compound, case, functional, remark, result
"freestanding HfO2 membrane with (111) faces and 3 cation layers, derived from the centrosymmetric Pbcn polymorph", "indices based on a 4.9 × 5.7 × 5.2 Å unit cell, bare surfaces", r2SCAN+rVV10, not checked against measurements; it may have no barrier to the lower form; only metastable, ⟨d_bond⟩ in cation layer 1 from the surface (both faces averaged) 2.044 Å; ⟨d_bond⟩ in cation layer 2 from the surface (both faces averaged) 2.078 Å
"substrate-free ZrO2 film 16 cation layers thick, cut parallel to the (112) plane of the tetragonal P42/nmc crystal", "indices based on a 3.6 × 3.6 × 5.2 Å unit cell, bare surfaces", r2SCAN+rVV10, not checked against measurements, ⟨d_bond⟩ in cation layer 1 from the surface (both faces averaged) 2.090 Å; ⟨d_bond⟩ in cation layer 2 from the surface (both faces averaged) 2.116 Å; ⟨d_bond⟩ in cation layer 3 from the surface (both faces averaged) 2.167 Å; ⟨d_bond⟩ in cation layer 4 from the surface (both faces averaged) 2.141 Å; ⟨d_bond⟩ in cation layer 5 from the surface (both faces averaged) 2.163 Å; ⟨d_bond⟩ in cation layer 6 from the surface (both faces averaged) 2.153 Å
"m-Hf0.5Zr0.5O2 (010) slab in vacuum (P21/c, 6 cation layers)", "alternating Hf and Zr planes, -3% biaxial strain, clean surfaces", r2SCAN+rVV10, not checked against measurements, avg. bond length (cation layer no. 1 from the higher-vacuum-level surface) 2.056 Å; avg. bond length (cation layer no. 2 from the higher-vacuum-level surface) 2.111 Å; avg. bond length (cation layer no. 3 from the higher-vacuum-level surface) 2.113 Å; avg. bond length (cation layer no. 4 from the higher-vacuum-level surface) 2.113 Å; avg. bond length (cation layer no. 5 from the higher-vacuum-level surface) 2.113 Å; avg. bond length (cation layer no. 6 from the higher-vacuum-level surface) 2.056 Å